Computed values

Compound, Space group, Theory, Formation enthalpy [eV per atom]
tetragonal TlInTe2, I4/mcm, HSE06, -0.5